First-principles data

Q: What does r2SCAN meta-GGA give for the tin vanadium bromide SnV2Br6 (space group P2/m, no. 10)?
A: The shear modulus is 5 GPa and the elastic modulus (E) is 13 GPa.

Task: estimate the HSE06 hybrid DFT result for the cadmium zinc beryllium selenide CdZn4Be3Se8 (space group Cmm2, no. 35).
Answer: calculated E_g (direct) 2.90 eV